Crystal  System  Method  Remark  Closest bonding distance of adsorbate O to surface Nb [Å]
2,4-pentanedione (enol tautomer) on bare Nb(110)  molecularly adsorbed at 0.81 per nm²  vdW-DF2  at best metastable, as a reacted form is lower in r2SCAN+rVV10  2.23